amorphous In8Se80S12 by r2SCAN with HSE06's shift (remark: a learned potential made the glass) → refractive index at 1550 nm 2.724
amorphous 83Ta2O5-17La2O3 (mol%) by DFT-r2SCAN (remark: a learned potential made the glass) → zero-frequency dielectric constant 17.801
amorphous Sn33.33O66.67, Si_Sn, mean over sites by DFT-HSE06 (remark: this method missed its lab check; a learned potential made the glass; only 1 of 6 sites gave a value) → vertical level position in the gap measured from EV, charge change 0 to +1 -0.05 eV, vertical (Franck–Condon) 0 → +1 transition level below the CBM 2.42 eV
amorphous La20Al20O60, Y_La, mean over sites by DFT-HSE06 (remark: this method failed its lab check; a learned potential made the glass; the carrier often lies away from the defect) → ε(+/0) − Ev 0.84 eV, Ec − ε(+/0) 4.43 eV, ε(0/−) − Ev 4.87 eV, Ec − ε(0/−) 0.39 eV
amorphous Al47Si35Ba18 oxide by r2SCAN+rVV10 (remark: a learned potential made the glass) → harmonic cV at 500 K 0.730 J/(g K), harmonic cV at 600 K 0.770 J/(g K)
amorphous Co60Hf19B16Si5 by DFT-r2SCAN (remark: a learned potential made the glass) → volumetric mass density 10.2 g/cm3
amorphous Al0.73Hf0.27O1.251N0.256 by r2SCAN+rVV10 (remark: a learned potential made the glass) → minimum thermal conductivity at 300 K (Cahill-Pohl model) 1.2 W m-1 K-1, κ_min (Cahill-Pohl, high-T limit) 1.5 W m-1 K-1, vL 6.33 km s⁻¹, S-wave velocity 3.47 km s⁻¹
amorphous Sb25Te75 by r2SCAN+rVV10 (remark: a learned potential made the glass; this method failed its lab check; its conductivities tend to be low) → thermal conductivity (Allen-Feldman, 600 K) 0.166 W m-1 K-1
amorphous 76HfO2-24SrO (mol%) by DFT-r2SCAN (remark: a learned potential made the glass) → zero-frequency dielectric constant 17.336
amorphous Sb47Se29Te24 by r2SCAN+rVV10 (remark: a learned potential made the glass) → mass per unit volume 5.617 g/cm3, Young's modulus (Y) 21.011 GPa, average coordination number Z 2.633, average bond length 2.784 Å, formation energy E_f -0.073 eV atom⁻¹
amorphous La18.18Hf18.18O63.64, H_i, mean over sites, Fermi level at the valence band's top, against H2 molecules by DFT-HSE06 (remark: this method failed its lab check; a learned potential made the glass; the carrier often lies away from the defect) → formation energy in charge state 0 1.50 eV
amorphous Ge34S36Te30 by r2SCAN+rVV10 (remark: a learned potential made the glass; this method failed its lab check; its conductivities tend to be low) → thermal conductivity (Allen-Feldman, 600 K) 0.152 W m-1 K-1